DFT results

r2SCAN+rVV10 run on Pb3BaSbSe2Br (space group Immm, No. 71) (remark: doubtful: it includes the strain energy of another functional's geometry) finished: formation energy referenced to the I4/mmm phases of Ba4SbSe2Br and Pb4SbSe2Br = 15.61 meV atom⁻¹